crystal & space group & functional & remark & result \\
\hline
Rb2In4IClBr4 & Cmmm & LDA & - & hole effective mass m$_h$* harmonically averaged over directions 0.376 m_0; highest Gamma-point phonon wavenumber of the calculated cell 154.4 cm⁻¹ \\
CsH$_2$I$_4$Rb & I422 & HSE & doubtful & hole effective mass m$_h$* harmonically averaged over directions 0.963 m_0 \\
Cl$_4$F$_2$SrZn$_2$ & C2/m & AM05 & doubtful & hole effective mass m$_h$* harmonically averaged over directions 2.132 m_0 \\
Bi$_2$ClInTe$_4$ & C2/m & GGA-PBEsol & doubtful & hole effective mass m$_h$* harmonically averaged over directions 0.270 m_0 \\
AgGaMg$_2$Se$_4$ & I$\bar{4}$2m & BEEF-vdW & doubtful & hole effective mass m$_h$* harmonically averaged over directions 0.493 m_0 \\
BaIS & Immm & GGA-PBEsol & - & hole effective mass m$_h$* harmonically averaged over directions 2.865 m_0; shear modulus (VRH average) 7.23 GPa; E$_{Hill}$ 19.36 GPa; polycrystalline Poisson's ratio ν (Hill average) 0.339; longitudinal sound velocity v$_l$ (polycrystalline) 2.609 km s⁻¹ \\
Au$_3$NbTe$_4$ & P$\bar{4}$3m & GGA-PBEsol & - & hole effective mass m$_h$* harmonically averaged over directions 0.277 m_0; shear modulus (VRH average) 17.70 GPa; E$_{Hill}$ 44.64 GPa; C$_{11}$ 59.06 GPa; C$_{12}$ 17.24 GPa \\
Ga$_2$MgSeTe$_3$ & P1 & r²SCAN & - & hole effective mass m$_h$* harmonically averaged over directions 0.371 m_0 \\
MgZn3Te3Se & Amm2 & GGA-PBEsol & - & hole effective mass m$_h$* harmonically averaged over directions 0.233 m_0; shear modulus (VRH average) 19.46 GPa; E$_{Hill}$ 51.38 GPa; highest Gamma-point phonon wavenumber of the calculated cell 297.2 cm⁻¹; polycrystalline Poisson's ratio ν (Hill average) 0.320; longitudinal sound velocity v$_l$ (polycrystalline) 3.799 km s⁻¹ \\
NaGeSb & P3m1 & r²SCAN & doubtful: the gap is so narrow that the bands may be inverted & hole effective mass m$_h$* harmonically averaged over directions 0.309 m_0 \\
As$_4$Ba$_4$CdZn & Cm & r²SCAN & doubtful: this method may have relaxed the cell to another structure than the given one & hole effective mass m$_h$* harmonically averaged over directions 0.280 m_0 \\
CaO$_8$P$_2$Zr & P$\bar{3}$m1 & r²SCAN & doubtful & hole effective mass m$_h$* harmonically averaged over directions 2.708 m_0 \\
SrGa2B2O7 & R32 & r²SCAN & doubtful & hole effective mass m$_h$* harmonically averaged over directions 7.557 m_0 \\
Cs$_2$O$_5$P$_2$S & Imm2 & r²SCAN & doubtful & hole effective mass m$_h$* harmonically averaged over directions 2.504 m_0 \\
CsFH$_2$Sr & P4/mmm & r2SCAN+D3(BJ)-ATM & doubtful & hole effective mass m$_h$* harmonically averaged over directions 0.760 m_0 \\
Au$_4$Cs$_3$Rb & Pm$\bar{3}$m & mBJ & - & hole effective mass m$_h$* harmonically averaged over directions 0.736 m_0 \\
MgRb$_2$Se$_4$Sn & I$\bar{4}$ & r2SCAN+D3(BJ)-ATM & - & hole effective mass m$_h$* harmonically averaged over directions 0.833 m_0 \\
AuCl$_2$IK$_3$Rb & Pm & GGA-PBEsol & doubtful & hole effective mass m$_h$* harmonically averaged over directions 1.543 m_0 \\
Mg$_3$S$_2$Se$_2$Te$_2$Zn$_3$ & P1 & r²SCAN & doubtful & hole effective mass m$_h$* harmonically averaged over directions 0.656 m_0 \\
Cs$_2$I$_4$Pb & C2/m & GGA-PBEsol & - & hole effective mass m$_h$* harmonically averaged over directions 1.434 m_0; shear modulus (VRH average) 7.11 GPa; E$_{Hill}$ 18.17 GPa; polycrystalline Poisson's ratio ν (Hill average) 0.278; longitudinal sound velocity v$_l$ (polycrystalline) 2.140 km s⁻¹ \\
BaCdCl$_2$H$_2$O$_2$ & P3m1 & mBEEF & - & hole effective mass m$_h$* harmonically averaged over directions 3.275 m_0 \\
Na2YInO4 & P2/m & vdW-DF2 & doubtful & hole effective mass m$_h$* harmonically averaged over directions 2.893 m_0 \\
AuCl$_2$IKRb$_3$ & Pm & SOGGA & doubtful & hole effective mass m$_h$* harmonically averaged over directions 2.232 m_0 \\
Cs$_2$KRbSe$_2$ & P$\bar{4}$m2 & PBEsol+D3(BJ) & - & hole effective mass m$_h$* harmonically averaged over directions 1.831 m_0 \\